* C2H6Zn in P21/c, no. 14: mBEEF calculated band gap E_g 5.0 eV
* sodium hydroselenide (NaHSe) in P21/m, no. 11: r²SCAN electron effective mass m* 0.30 m0
* As1 Na1 O6 Sc2 in R3, no. 146: PBEsol volumetric mass density 4.151 g/cm3, average distance from each atom to its closest neighbor 1.938 angstrom, a-axis lattice constant 5.263 angstrom, lattice constant c 14.20 angstrom, mean bond length between the As site and its 6 nearest neighbours 1.866 angstrom
* Cu1 F4 Ge1 in C2/c, no. 15: PET-OMat-S (machine-learned potential) (remark: without LO-TO splitting) highest-frequency Γ mode without LO–TO splitting 480 cm^-1